Computed values

Task: estimate the GGA-PBE result for La2YNbO7 [Ama2] (remark: doubtful: the cell and its end members may not have kept one structure).
Answer: energy of mixing ΔE_mix (reference states: La3NbO7 and Y3NbO7, both in space group Cmcm) -13.23 meV atom⁻¹